DFT results

| Crystal | System | Functional | Remark | Result |
|---|---|---|---|---|
| the gas-phase dissociative ionization e⁻ + SiF(SH) → Si(SH) + F⁺ + 2 e⁻ | - | r2SCAN-D4//ωB97X-D3(BJ) | not checked against measurements | thermochemical threshold energy at 0 K 23.53 eV |
| H<sub>2</sub>O<sub>2</sub>-mediated Zr–O bond scission in the ZrO<sub>2</sub> model cluster ZrF<sub>3</sub>-OZr(OH)<sub>3</sub> in water without cleavage of the etchant's O–O bond | 3 additional explicit waters, etchant concentration 1 mol/L, via initial coordination of the entering group to the metal | ωB97M-V/SMD//B3LYP-D4 | this method missed its lab check; in ωB97M-V/SMD it lies below a neighboring minimum, so is no barrier from that side; includes the metal's uptake of water; the metal may hold too few waters; forms with a further bridge, which can be much lower, were left out | Gibbs energy of the third transition state relative to the separated reactants (Zr-O forms and H transfer, 25 °C) -100.7 kJ/mol |
| initially bare monoclinic HfO2(-111), after adsorbing 1.5 HBr per nm² | 1.31 nm² cell | r2SCAN+rVV10 | - | mean Bader charge before the modification (surface Hf bonded to 1 Br of the added atoms) 2.69 e; mean Bader charge after the modification (surface Hf bonded to 1 Br of the added atoms) 2.67 e; mean length of the intact back bonds to O before the modification (surface Hf bonded to 1 Br of the added atoms) 2.098 Å; mean length of the intact back bonds to O after the modification (surface Hf bonded to 1 Br of the added atoms) 2.147 Å |
| lanthanum- and gallium-doped Pca2_1 ZrO<sub>2</sub> with the two dopants on 6.25% and 6.25% of the cation sites respectively and 3.12% of the O sites vacant for charge compensation | stress-free, Zr<sub>28</sub>La<sub>2</sub>Ga<sub>2</sub>O<sub>62</sub> SQS supercell, one configuration | r2SCAN+rVV10 | the polar phase is strongly distorted | density 5.974 g/cm³; effective polar phonon frequency 229 cm-1 |
| ceria (CeO<sub>2</sub>) | substitutional phosphorus impurity at the cerium site | DD-RSH-CAM | this charge state isn't settled | distance from the P atom to its nearest neighbour, O (charge +1) 1.56 Å; displacement of the P atom from the lattice site (charge +1) 0.00 Å; distance from the P atom to its nearest neighbour, O (charge 0) 1.56 Å; displacement of the P atom from the lattice site (charge 0) 0.00 Å |
| amorphous ternary oxide containing indium and gallium in a mole ratio of 1 to 5 | O atom (bonded to 2 In and 1 Ga; 1.73 Å from the defect) at interstitial H (charge +1; as a hydroxyl; nearest metals Ga at 2.3 Å, Ga at 2.4 Å, Ga at 2.5 Å, In at 3.1 Å and In at 3.2 Å) | r2SCAN meta-GGA | such values missed their lab check; a learned potential made the glass | quadrupole coupling C_Q of ¹⁷O -4.37 MHz; field-gradient asymmetry η 0.62 |
| amorphous ternary oxide containing indium and gallium in a mole ratio of 1 to 2 | Ga atom (bonded to 4 O; 3.15 Å from the defect) at interstitial H (charge +1; as a hydroxyl; nearest metals Ga at 2.4 Å, Ga at 2.5 Å, In at 2.6 Å, In at 2.9 Å and In at 3.1 Å) | HSE06 on r2SCAN geometries | such values missed their lab check; a learned potential made the glass | quadrupole coupling C_Q of ⁷¹Ga 21.5 MHz |
| Sb-doped, O-deficient tetragonal Hf<sub>0.5</sub>Zr<sub>0.5</sub>O<sub>2</sub> (P42/nmc) with Sb on 12.5% of cation sites and compensating vacancies on 3.12% of O sites | stress-free, Hf<sub>14</sub>Zr<sub>14</sub>Sb<sub>4</sub>O<sub>62</sub> SQS supercell, one configuration | HSE06 on r2SCAN+rVV10 geometries | not checked against measurements; the tetragonal cell is distorted, and is tetragonal only on average | highest filled level relative to the polar Pca21 phase's (aligned at the anions) -0.03 eV; lowest empty level relative to the polar Pca21 phase's (aligned at the anions) 0.38 eV |
| amorphous ternary oxide containing indium and gallium in a mole ratio of 1 to 1 | O atom (bonded to 2 In and 2 Ga; 3.08 Å from the defect) at an O vacancy (charge +2; the missing O was bonded to 2 In and 1 Ga; nearest metals Ga at 2.5 Å, In at 2.5 Å, In at 2.6 Å, Ga at 2.7 Å and In at 3.4 Å) | HSE06 on r2SCAN geometries | such values missed their lab check; a learned potential made the glass; the sign means little, as η is near 1 | quadrupole coupling C_Q of ¹⁷O 2.93 MHz |
| the gas-phase dissociative electron attachment e⁻ + La(SH)3 → La(SH)2⁻ + SH | - | B2GP-PLYP-D3(BJ)//ωB97X-D3(BJ) | not checked against measurements; a ground state's spin is unsure | thermochemical threshold energy at 0 K 2.72 eV |
| the reaction SiI3N(C(CH3)(NCH3))(CH3)* → SiI2N(C(CH3)(NCH3))(CH3)* + I* on Ru/Si-terminated CsCl-type RuSi(110) | - | harmonic transition-state theory on optB88-vdW//rev-vdW-DF2 | the same calculation in rev-vdW-DF2 missed its lab check on barriers; a lower, chelated state may have been missed | log10 of the forward rate constant in s⁻¹ (200 °C) 11.5; log10 of the forward rate constant in s⁻¹ (300 °C) 11.7; log10 of the forward rate constant in s⁻¹ (400 °C) 11.8 |
| A-type La<sub>2</sub>O<sub>3</sub> | interstitial copper atom, Δμ<sub>i</sub> = 0 for all elements, relative to the elemental phases | HSE06 hybrid DFT | a lower state may be missing; not checked against measurements | formation energy with Fermi level in mid gap 2.60 eV; most stable charge with Fermi level in mid gap 1 e; formation energy with Fermi level at valence band top (charge +3) -2.22 eV; formation energy with Fermi level at valence band top (charge +2) -1.37 eV; formation energy with Fermi level at valence band top (charge +1) -0.03 eV; formation energy with Fermi level at valence band top (charge -1) 8.24 eV |
| Nb(CH<sub>3</sub>O)<sub>5</sub> + SiH<sub>2</sub>Cl<sub>2</sub> → Nb(CH<sub>3</sub>O)<sub>4</sub>Cl + SiH<sub>2</sub>ClOCH<sub>3</sub> (gas-phase ligand exchange) | - | transition-state theory with Eckart tunneling on r2SCAN-D4//ωB97X-D3(BJ) | not checked against measurements; a lower saddle may exist; overstated, as the saddle lies below the reactants | log10 of the rate constant in cm³ molecule⁻¹ s⁻¹ (100 °C, high-pressure limit) -14.9; log10 of the rate constant in cm³ molecule⁻¹ s⁻¹ (200 °C, high-pressure limit) -15.2; log10 of the rate constant in cm³ molecule⁻¹ s⁻¹ (300 °C, high-pressure limit) -15.3; log10 of the rate constant in cm³ molecule⁻¹ s⁻¹ (400 °C, high-pressure limit) -15.4 |
| Σ39 (752)[-111] symmetric tilt grain boundary in CsCl-type NiAl | - | LAK + Landauer transport | the same calculation in r2SCAN missed its lab check on pure metals' clean boundaries | specific resistance 0.845 fΩ m²; mean electron reflection probability 46.8 %; Landauer conductance per area 0.5538 ×10¹⁵ S/m² |
| CHCHC adsorbed on O-precovered Rh(211) with 5.6 O atoms per nm² | surface cell area 1.07 nm² | rev-vdW-DF2 | this method missed its lab check on clean surfaces; the search may have missed a lower arrangement of the layer | formation energy (against CH4(g) and H2(g)) 3.16 eV; change in adsorption energy from the clean surface (positive if weaker) 0.78 eV |
| an adatom of H on free-standing monolayer GaS | - | rev-vdW-DF2 | the same atoms are lower as another defect; not checked against measurements | binding energy of the free neutral atom to the sheet (positive if bound) 0.65 eV |
| W replacing Ga, plus added H, near the interface of an amorphous SiO<sub>2</sub> layer on amorphous InGaZnO<sub>4</sub> | at a depth of 2.7 Å in amorphous InGaZnO<sub>4</sub> from interface 1 | HISS | one site in one model; includes a wider rearrangement of the stack; an unsure charge correction; the passivant doesn't stay bonded at the defect; its depth differs with its charge; not checked against measurements | binding energy (positive if bound) relative to a free H atom (Fermi level at the VBM of amorphous InGaZnO4) 6.06 eV; binding energy (positive if bound) relative to a free H atom (Fermi level at mid-gap of amorphous InGaZnO4) 4.28 eV; binding energy (positive if bound) relative to a free H atom (Fermi level at the CBM of amorphous InGaZnO4) 2.51 eV |
| gas-phase reaction Ir(MeCp)(chd) → Ir(MeCp) + chd | chd: 1,3-cyclohexadiene | r2SCAN+rVV10//PBE0-D3(BJ) | not checked against measurements | reaction enthalpy at 298 K 457.6 kJ/mol |
| polar orthorhombic (Pca21) ZrO2 with Mn on 6.25% of the cation sites and compensating vacancies on 3.12% of the O sites | stress-free, one quasi-random Zr30Mn2O62 cell, single domain, axis 1 the long one and 3 along the polarization as counted from fluorite | r2SCAN+rVV10 | not checked against measurements | elastic constant C44 75 GPa; elastic constant C55 73 GPa; elastic constant C66 105 GPa |
| bare Ta(110) | surface Ta atom (bonded to 10 Ta, and to O of the adsorbate; level with the adsorbate-free surface's top heavy atom; one of 3 alike) beside reacted acetic acid (split into C2H3O (on Ta) and OH (on Ta)), coverage 0.81 per nm² | r2SCAN ΔSCF on r2SCAN+rVV10 geometries | other products may be lower | core-level Ta 4f7/2 binding energy (from the Fermi level, calibrated to one measured line) 22.18 eV; core-level Ta 4f7/2 binding-energy shift (relative to the substrate's own line) 0.62 eV; initial-state part of the Ta 4f7/2 shift (relative to the substrate's own line) 0.71 eV; final-state (screening) part of the Ta 4f7/2 shift (relative to the substrate's own line) -0.09 eV |
| (001)-oriented monoclinic HfO<sub>2</sub> on amorphous SiO<sub>2</sub> | O vacancy with added 2 H (charge +2; 0.1 Å into the monoclinic HfO2 from the interface; nearest its centre are O at 1.6 Å, H at 1.6 Å and Hf at 1.8 Å) in a stack | PBEsol on HSE06 geometries | atoms' shifts narrowly missed their lab check; one small model of the interface | initial-state O 1s binding-energy shift caused by the defect (one atom 1.6 Å from the defect's centre) 0.96 eV; initial-state Hf 4f binding-energy shift caused by the defect (one atom 1.8 Å from the defect's centre) 0.85 eV; initial-state O 1s binding-energy shift caused by the defect (one atom 1.9 Å from the defect's centre) 0.82 eV; initial-state Si 2p binding-energy shift caused by the defect (one atom 2.0 Å from the defect's centre) 0.75 eV; initial-state O 1s binding-energy shift caused by the defect (one atom 2.4 Å from the defect's centre) 0.68 eV; initial-state Si 2p binding-energy shift caused by the defect (one atom 2.6 Å from the defect's centre) 0.83 eV |
| gaseous CH2FCH=CH2 | name: 3-fluoropropene | binary-encounter-Bethe (BEB) theory on Hartree-Fock orbitals with an ωB97M-V threshold | not checked against measurements | total electron-impact ionization cross section at 12 eV 0.264 Å²; total electron-impact ionization cross section at 15 eV 0.743 Å²; total electron-impact ionization cross section at 20 eV 2.06 Å²; total electron-impact ionization cross section at 30 eV 4.55 Å²; total electron-impact ionization cross section at 50 eV 6.95 Å²; total electron-impact ionization cross section at 70 eV 7.68 Å² |
| a 4-layer stack of MoS2 in AbA CaC BcB CbC stacking | sites lettered from the bottom, anions in capitals | HSE06-D3(BJ) on r2SCAN+rVV10 geometries | not checked against measurements | electrostatic potential step (vacuum above minus below) 102.4 mV; out-of-plane 2D polarization (positive upward) 0.907 pC/m |
| amorphous In-Ga-Zn-O (In:Ga:Zn = 4:2:3) | O atom (bonded to 3 In and 1 Ga; to 2 In and 1 Ga without the defect; 2.97 Å from the defect) at interstitial H (charge +1; as a hydroxyl; nearest metals Zn at 2.4 Å, In at 2.5 Å, Zn at 2.6 Å, In at 2.7 Å and Ga at 3.0 Å) | LAK on r2SCAN geometries | such values missed their lab check; a learned potential made the glass | quadrupole coupling C_Q of ¹⁷O -1.92 MHz |
| amorphous ternary oxide containing indium and zinc in a mole ratio of 1 to 1 | O atom (bonded to 2 In and 1 Zn; 2.66 Å from the defect) at interstitial H (charge -1; as a hydroxyl; nearest metals In at 2.6 Å, In at 2.6 Å, Zn at 2.7 Å, In at 2.7 Å and Zn at 2.7 Å) | LAK on r2SCAN geometries | such values missed their lab check; a learned potential made the glass; the structure isn't a minimum in HSE06; it may ionize in a larger cell; metals trap two of the electrons, and in HSE06 such forms are almost never as stable as charge +1; includes a lasting rearrangement of the glass; the sign means little, as η is near 1 | quadrupole coupling C_Q of ¹⁷O 4.21 MHz |
| N on O's site in amorphous InGaZnO4 (cooled at 3 K/ps) | at an O site originally bonded to Ga at 1.85 Å, Zn at 2.03 Å, Zn at 2.07 Å, Zn at 2.09 Å | HISS | a learned potential made the glass; not checked against measurements, and a related check on crystals missed; a single hole may be bound too weakly; one site in one model; includes a lasting rearrangement of the glass | transition level below conduction band (+1/0) 1.28 eV; transition level below conduction band (0/-1) 1.33 eV; transition level above valence band (+1/0) 2.31 eV; transition level above valence band (0/-1) 2.27 eV |
| P at the Σ5 (001) twist grain boundary in fcc Cu | 1.56 solute atoms per nm² | r2SCAN meta-GGA | this method missed its lab check | segregation energy from its most stable site in bulk Cu (negative if bound) (most stable site) -0.50 eV |
| Sr-Ge co-doped wurtzite AlN with 8.33% Sr and 8.33% Ge on the cation sites | no applied stress, one SQS realization with cell contents Al<sub>40</sub>Sr<sub>4</sub>Ge<sub>4</sub>N<sub>48</sub>, uniformly poled (one domain) | r2SCAN meta-GGA | not checked against measurements | piezoelectric constant e33 1.28 C/m²; piezoelectric constant e31 -0.42 C/m²; piezoelectric constant e15 -0.38 C/m²; piezoelectric constant e31,f of a clamped film -0.83 C/m² |
| amorphous In-Ga-Zn oxide (In:Ga:Zn = 1:1:4) | H atom (neighbours Zn at 1.75 Å (which has 3 O), In at 1.93 Å (5 O); nearest O at 2.81 and 2.90 Å) at an O vacancy holding one H (charge +1; as H on metal; the missing O was bonded to 1 In and 2 Zn; nearest metals Zn at 1.8 Å, In at 2.0 Å, Zn at 3.0 Å, Zn at 3.1 Å and Ga at 3.1 Å) | r2SCAN meta-GGA | such values missed their lab check, which had only other elements; a learned potential made the glass | quadrupole coupling C_Q of ²H 0.061 MHz; field-gradient asymmetry η 0.11 |
| gas-phase dissociation SiMe3(OMe)⁺ → SiMe3 + OCH3⁺ (rearranged) | - | ωB97M-V//ωB97X-D3(BJ) | not checked against measurements | dissociation energy at 0 K 3.04 eV |
| Cu interstitial in a-Y<sub>2</sub>Si<sub>2</sub>O<sub>7</sub> | q = 0, average of the lowest-energy sites of the cells | r2SCAN+rVV10 on r2SCAN geometries | not checked against measurements; a learned potential made the glass | solution energy (against bulk Cu) 2.72 eV; solution energy (against a free Cu atom) -1.41 eV |
| a free-standing (011) film of 8 cation layers cut from polar orthorhombic (Pca21) Hf0.5Zr0.5O2 | polar axis c, Hf and Zr in alternate planes, with 3 × (O replaced by 2 F) on each face per 37 Å² cell | r2SCAN on r2SCAN+rVV10 geometries | not checked against measurements; includes the effect of the field from its faces' net charge; rough, as the bare film leaves this phase | energy change from the bare film (per O replaced by 2 F, taking up HF and giving off H2O, negative if favorable) -1.753 eV |